Computed values

compound  theory  minimum adsorbate–surface C–Cu distance [Å]  minimum adsorbate–surface O–Cu distance [Å]  longest carbon-carbon bond length in the adsorbate [Å]  longest carbon-hydrogen bond length in the adsorbate [Å]  carbon–oxygen bond length in the adsorbate [Å]
CCCHCCHO adsorbed on the Cu (111) facet  rev-vdW-DF2  2.00  2.04  1.44  1.11  1.25